{"compound": "Al2Ni5Fe", "space_group": "Pbam, orthorhombic", "method": "r2SCAN", "elastic constant C11 [GPa]": 354, "elastic constant C12 [GPa]": 75.3, "elastic constant C13 [GPa]": 157, "elastic constant C22 [GPa]": 342, "elastic constant C23 [GPa]": 167, "elastic constant C33 [GPa]": 255}
{"compound": "IrCaF6", "space_group": "C2/m, monoclinic", "method": "r2SCAN", "average on-site plus induced spin moment μs per Ir [μ_B]": 1}
{"compound": "green phase CuTm2BaO5", "method": "HSE06", "remark": "4f levels left out", "computed Eg [eV]": 3.76}
{"compound": "BiBa2Te4", "space_group": "C2/m, monoclinic", "method": "r2SCAN+rVV10", "real permittivity ε′ at 633 nm": 4.2, "absorptive part ε2 of the complex permittivity for 633 nm light": 7.0}
{"compound": "Ru5Rh7", "space_group": "Cmmm", "method": "r2SCAN", "unscreened Drude ħω_p [eV]": 6.66, "lowest of the three principal unscreened plasma energies [eV]": 6.11, "first (lowest) plasmon energy [eV]": 9.56, "−ε1/ε2 at 633 nm": 0.91, "absorptance averaged over the solar spectrum in the opaque limit [%]": 18, "visible transmittance T_vis at a film thickness of 10 nm [%]": 8}
{"compound": "Cu3Te2", "space_group": "P4mm", "method": "r2SCAN", "ε″ (interband, 3 eV)": 12, "ε″ (interband, 5 eV)": 9.7}
{"compound": "SnNi2Ca2", "space_group": "C2/c, monoclinic", "method": "r2SCAN", "R(450 nm) [%]": 46, "R(550 nm) [%]": 55, "R(633 nm) [%]": 56, "R(650 nm) [%]": 57}
{"compound": "NbBr2F2", "space_group": "Immm, orthorhombic", "method": "r2SCAN + spin-orbit coupling", "SOC-induced valence-band spin splitting [meV]": 0.00, "linear-in-k valence-band spin-splitting parameter [eV Å]": 0.00, "spin splitting of the conduction band [meV]": 0.00, "conduction-band spin-splitting coefficient α [eV Å]": 0.00}